Calculated properties

PdPt2BiTe (P21/m) by r²SCAN -> avg. NN distance at the Bi site (7 neighbors) 2.843 angstrom